* Ca₈Y₇Bi₈GaSe₃₂ (Cm): r2SCAN meta-GGA net moment 0.0 μB/atom